CsAgF2 (P4/mmm) by DFT-PBE (remark: without LO-TO splitting) -> highest optical phonon frequency at Γ 257 cm^-1
In$_{5}$GaPAs$_{5}$ (P3m1), +1.5% biaxial strain in the (0001) plane by PET-OMat-S+D3(BJ) (machine-learned potential) -> atomic volume 27.7 Å³/atom